Calculated properties

antipolar orthorhombic (Pbca) HfO<sub>2</sub> co-doped with 3.12 cat.% Ba and 6.25 cat.% Ta, stress-free, one quasi-random Hf29Ta2BaO64 cell; r²SCAN+rVV10; Q<sub>Bader</sub>(Ta), mean 3.04 e; Q<sub>Bader</sub>(Hf), mean 2.73 e; Q<sub>Bader</sub>(Ba), mean 1.54 e; Q<sub>Bader</sub>(O), mean -1.35 e